aqueous species Ru(C2H5O7P2)(OH)(H2O)3⁻, octahedral, doublet, ligand bound by 2 phosphoryl O, protonated at alcohol O and phosphoryl O; ligand, in any protonation state: 1-hydroxyethane-1,1-diphosphonate
functional: B3LYP-D4/C-PCM with no outer waters
shortest bond length from Ru to the ligand's phosphoryl O: 2.018 Å
longest bond length from Ru to the ligand's phosphoryl O: 2.108 Å
Ru–O(hydroxo) bond length: 1.945 Å
shortest Ru–OH2 bond length: 2.106 Å
Ru–H2O bond length (max): 2.121 Å